Calculations on a free-standing 2D crystal of PdS2 with DFT-r2SCAN (remark: doubtful) yield a hole mass (harmonic mean over directions) of 2.699 m_e.
Calculations on In2Ga4P5As (Cm) (-3.6% uniaxial strain along [100]) with revPBE yield a hole mass (harmonic mean over directions) of 0.249 m_e.
Calculations on ordered HfSnS3.5Se0.5 (Cm, #8) with DFT-r2SCAN (remark: doubtful) yield a hole mass (harmonic mean over directions) of 0.715 m_e.
With DFT-PBE, we obtain for InB2AlP4 (Amm2) (+2% uniaxial strain along [001], other dimensions held) a hole mass (harmonic mean over directions) of 0.278 m_e, an energy relative to the unstrained cell of 4.323 meV/atom and a uniaxial stress, positive in tension of 4.059 GPa.